Calculated properties

Formula; Symmetry; System; Theory; Remark; Result
W; Im-3m; in uniaxial strain normal to (100), lateral lattice held; DFT-r2SCAN; past the first instability in r2SCAN; "volumetric strain at a tensile strain of 18% 18.0 %; volumetric strain at a tensile strain of 21% 21.0 %; volumetric strain at a tensile strain of 24% 24.0 %; volumetric strain at a tensile strain of 27% 27.0 %; volumetric strain at a tensile strain of 30% 30.0 %; volumetric strain at a tensile strain of 33% 33.0 %"
gas-phase ion-pair formation e⁻ + Ni(MeCp)F → Ni(MeCp)⁺ + F⁻ + e⁻; -; -; r2SCAN-D4//ωB97X-D3(BJ); "not checked against measurements; a ground state's spin is unsure"; thermochemical threshold at 0 K 8.68 eV
single titanium atom adsorbed on the silicon-terminated (110) face of TiSi in the FeB structure; -; top atoms shifted to the lowest form found in the cut's own cell; RPBE; "the same calculation in r2SCAN missed its lab check on pure metals' adatoms; its lowest form is Ti on Si's site plus Si adatom; a lower path may exist; uses lower magnetic states in which it wasn't relaxed; this form of the face wouldn't be stable in equilibrium"; "migration energy E_m for motion across [001] 1.96 eV; Arrhenius activation energy for diffusion (formation + migration) at right angles to [001], stoichiometric material at 300 °C 2.95 eV; barrier height for diffusion across [001] (lowest metastable state on the path taken as zero) 1.68 eV"
amorphous In-Ga-Zn-O (In:Ga:Zn = 1:3:2); -; "O vacancy (charge +1; the missing O was bonded to 1 In, 1 Ga and 2 Zn; nearest metals Ga at 1.6 Å, Zn at 1.9 Å, Zn at 2.3 Å, In at 2.7 Å and Ga at 3.5 Å)"; HSE06 on r2SCAN geometries; "not checked against measurements; a learned potential made the glass; this form is never the stable one in HSE06"; "square root of the second central moment of the full EPR spectrum due to In, Ga and H hyperfine interactions 112.6 mT; second-moment width √M_2 of the full In, Ga and H ESR hyperfine envelope omitting the nucleus with the largest share of M_2 6.2 mT; participation ratio P of the spin distribution (~170-atom cell, whole cell = 1) 0.028"
amorphous HfO2 with 6.7×10¹⁴ OH/cm²; -; "reaction [C5H7O2]* + HfCp2Me2 → Me* + [C5H7O2]Hf(C5H5)2Me* (HfCp2Me2 = bis(cyclopentadienyl)dimethylhafnium) at a full inhibitor layer of acetylacetone (enol) (bound by Hacac + OH* → C5H7O2* + H2O; 3.3 per nm²), 1.19 nm² cell, gas at 10 Pa"; transition-state theory on r2SCAN+rVV10; "not checked against measurements; a higher saddle may lie on the way; an unconfirmed saddle; one patch of a glass that a learned potential made; with estimated vibrations"; "E_a(from adsorbed state, 250 °C) in the Arrhenius rate law 1.83 eV; log10 of the prefactor of the reaction from the adsorbed state in s⁻¹ at 250 °C 11.3; decadic logarithm of the rate coefficient in s⁻¹ for reaction out of the adsorbed state at 250 °C -6.3; log10 of the one-way (forward) rate per site in s⁻¹ at 250 °C, with no reverse reaction -14.9"
amorphous Al2O3 with 7.2 OH per nm²; -; "surface O atom (bonded to H, and to C of the adsorbate; donating an H bond to O; 1.1 Å below the adsorbate-free surface's top heavy atom) beside reacted C2H2 (turned into C2H3O (with OH from the slab, on Al)), coverage 0.90 per nm²"; HSE06 ΔSCF on r2SCAN+rVV10 geometries; "one small patch, and a learned potential made the glass; the surface is metastable, as it has a lower form; other products may be lower"; "O 1s core ionization energy (relative to the vacuum level of the surface with no adsorbate, calibrated using one experimental peak) 537.86 eV; O 1s binding energy shift relative to the substrate peak 1.87 eV"
Ge; Fd-3m; interstitial O at the intrinsic stacking fault on (111), charge 0; PBEsol on rescaled r2SCAN geometries (VASP); not checked against measurements; E_seg at the most favorable fault site, negative for attraction to the fault -0.106 eV
dissociative electron capture by gaseous ClO3F to give ClO3⁻ and atomic fluorine; -; -; CCSD(T)//ωB97X-D3(BJ); not checked against measurements; thermochemical threshold at 0 K -1.41 eV
*CHCHCCH2O + *O → *CHCHCCHO + *OH on Ru(10-15); -; -; optB88-vdW//rev-vdW-DF2; not checked against measurements; ΔE_rxn (species adsorbed separately) 0.03 eV
alpha-quartz SiO2; P3221; vacancy of O next to a vacancy of Si, charge +1, spin 1/2, about C1 symmetry, nucleus: O with 2 Si at 1.58 to 1.62 Å, 2.39 Å from the atom with the most spin; r2SCAN on HSE06 geometries; "this charge is never the stable one; in a test radical the isotropic part was over 25% off the all-electron value"; "isotropic ¹⁷O hyperfine constant A_iso -10.1 MHz; ¹⁷O anisotropic HFCC A_aniso (A∥ = A_iso + 2A_aniso) -9.68 MHz"
the reaction Al(C2H5)Br* → AlBr* + C2H5* on Al-terminated γ-TiAl(110); -; -; RPBE//rev-vdW-DF2; -; E_TS − E_IS, with the adsorbed reactant as initial state 0.44 eV
Cl loss from adsorbed cyclo[C(CH3)(SiCl2)CHCHCHCH] to give adsorbed cyclo[C(CH3)(SiCl)CHCHCHCH] and adsorbed Cl on Sc/Si-terminated ScSi(010) (axes ordered c < a < b); -; -; rev-vdW-DF2; -; "r(Si···Cl) of the scissile bond in the transition structure 2.69 Å; imaginary frequency of the transition state (magnitude, rigid slab) 87 cm⁻¹; net Bader charge on the adsorbate in the activated complex -1.27 e; ΔE_ZPE‡ for the forward reaction -0.02 eV"
β-Si3N4(0001) (NH2: 6.0 nm⁻², NH: 6.0 nm⁻²); -; "band of the C-H stretch of CH3 bonded to N (mixed with the antisymmetric C-H stretch of CH3 bonded to N; the 2nd highest in wavenumber of 3 such; 3 modes per cell) at the reacting site after the step N-H* + Hf(NMe2)4 → N-Hf(NMe2)3* + HNMe2, 1.5 nm² cell"; rev-vdW-DF2; "such values missed their lab check in r2SCAN+rVV10; the product may have lower forms"; intensity-weighted centroid of the harmonic frequencies 2862 cm⁻¹
O-site C in TiN(111)/o-phase Hf0.5Zr0.5O2/TiN(111); -; 1.4 Å from the electrode's outer plane at interface 1, at a site bonded to 3 Ti + 1 Zr, 6.3×10¹³ per cm²; DFT-r2SCAN; "one site in one model; the defect moves or rebonds away from this site; the oxide holds a little charge at the Fermi level; only its sign was checked against measurements"; change in the barrier to electrons at the gate electrode (positive when the effective work function goes up) -0.01 eV
wz-ZnO with a cation-site Mg concentration of 16.7%; -; (0001) film at +3% biaxial strain, one quasi-random Zn40Mg8O48 cell, uniform polarization reversal through the layered hexagonal structure; DFT (LDA); not checked against measurements; "barrier height for polarization switching 94.7 meV per formula unit; total energy change on polarization reversal with the dopant configuration frozen -0.1 meV per formula unit"
scandium-doped Hf0.5Zr0.5O2, antipolar orthorhombic phase (Pbca), 6.25% of cation sites doped, 1.56% of oxygen sites vacant as compensation; -; clamped to the polar phase's (001) plane at +1% biaxial strain, in its own lowest orientation, one quasi-random Hf15Zr15Sc2O63 cell; DFT-PBEsol; not checked against measurements; energy above the polar Pca2_1 film -15.1 meV per formula unit
Na in place of Ba at the 180° domain wall on (100) in tetragonal BaTiO3; -; with a and b clamped to SrTiO3, charge -1, defect at (0, 0, 0) of the non-polar parent's cell, one defect per 65 Å² of wall, wall moving held flat; PBEsol on r2SCAN+rVV10 geometries; not checked against measurements; total barrier to moving the same area of domain wall with no defect present 0.307 eV
TiRuGe; Ima2; r2SCAN structure, axes c < a < b; r2SCAN + Boltzmann transport with a constant mean free path; "this method missed its lab check; the bands' parts of the mean Hall coefficient nearly cancel, so unequal scattering could change even its sign; so anisotropic that a polycrystal's value can lie far from the mean"; "295 K Hall concentration (unsigned, from the mean Hall coefficient) 4.62 ×10²² cm⁻³; Hall mobility at 295 K divided by the mean free path in nm 0.317 cm²/Vs"
reaction Ir(cyclo[CH2CHCHCHCHCH])(EtCp)* → Ir(EtCp)* + cyclo[CH2CHCHCHCHCH]* on Ir(111); -; -; harmonic transition-state theory on RPBE//rev-vdW-DF2; -; "log10 of the rate constant of the forward reaction in s⁻¹ at 200 °C 7.1; log10 of the rate constant of the forward reaction in s⁻¹ at 300 °C 8.1; log10 of the rate constant of the forward reaction in s⁻¹ at 400 °C 8.8; base-10 logarithm of the per-site reverse rate constant in s⁻¹ at 300 °C and unit coverages -3.6"
the gas-phase dissociative electron attachment e⁻ + RhF2(NH2) → RhF2 + NH2⁻; -; -; ωB97M-V//ωB97X-D3(BJ); "not checked against measurements; a ground state's spin is unsure"; thermochemical threshold at 0 K 1.12 eV
O vacancy near the interface of monoclinic-phase HfO2(001) on an amorphous SiO2 layer; -; 2.2 Å into the amorphous SiO2 from interface 1, total charge 0, reaction: Si-Si + H2 → Si-H + H-Si; DFT-r2SCAN; "one path at one site in one model; a route with other bond changes is lower; an end point may not be fully relaxed; may include a change elsewhere in the stack; the path dips below its end; only H's modes are counted, with one too many at the saddle; not checked against measurements"; "vibrational zero-point term in the forward activation barrier for ¹H 0.036 eV; zero-point energy correction to the forward activation energy, with deuterium 0.025 eV; zero-point energy correction to the reverse barrier for hydrogen -0.133 eV; ΔZPE of the reverse barrier with deuterium -0.094 eV; zero-point energy correction to the reaction energy, with hydrogen 0.169 eV; zero-point energy contribution to ΔE of reaction, with deuterium 0.120 eV"
the gas-phase dissociative electron attachment e⁻ + BMe2(iPr) → BMe(iPr)⁻ + CH3; -; -; CCSD(T)//ωB97X-D3(BJ); not checked against measurements; thermochemical threshold at 0 K 4.15 eV
gaseous HfHCl; -; name: chlorohydridohafnium; PBE0-D3(BJ)//ωB97X-D3(BJ); -; singlet-to-triplet electronic energy change 0.20 eV
HfO2/SiO2 on Si0.5Ge0.5(001) strained to Si; -; "Ge atom (bonded to 4 Ge at 2.39 to 2.44 Å; 3.3 Å into the Si0.5Ge0.5 from the Si0.5Ge0.5/SiO2 interface at the channel's upper face) in a stack"; r2SCAN ΔSCF on HSE06 geometries; "atoms' shifts narrowly missed their lab check; one small model of the interface; the alloy is an ordered stand-in"; Ge 2p XPS peak shift toward higher binding energy from the average position inside the Si0.5Ge0.5 -0.03 eV